First-principles data

Within r²SCAN, glassy Hf25.8Sc9.1O65.2 (remark: a learned potential made the glass) is found to have a static dielectric constant of 20.1.
Within r²SCAN, glassy Zn33.9Hf10.7O55.4 (remark: a learned potential made the glass) is found to have a static dielectric constant of 14.4.